Computed values

r2SCAN predicts that monoclinic Pt₃Hf₂CdMg [Pm] has a density ρ of 13.64 g/cm³, a mean NN distance of 2.727 Å, an a of 7.806 Å, a b-axis length of 4.539 Å, a lattice constant c of 7.880 Å and an interaxial angle β in the conventional cell of 109.8 °. AM05 gives tetragonal ZnRhSr(100) [P4/nmm] (4.5 Å thin film) a work function φ of 2.07 eV. PBEsol gives V(Ru)× (site 2 of 2) in tetragonal Pt₃Ru₄ [I4/mmm] (35-site supercell) a DOS near EF (about ±0.4 eV) of 0.968 states/eV per atom. optB88-vdW predicts that monoclinic PdTiZr₂Te₈ [Pm] (remark: doubtful: it includes the strain energy of another functional's geometry) has a formation energy from the elements of -0.67 eV atom⁻¹.